DFT results

Crystal & System & Functional & Remark & Segregation energy from a substitutional site in bulk Ru (negative if bound) [eV] \\
\hline
Zr at the (20-21)[1-210] symmetric tilt grain boundary in hcp Ru & substituting for Ru 1.3 Å from the boundary plane, one solute atom per 0.72 nm² & r2SCAN meta-GGA & this method missed its lab check & -0.47 \\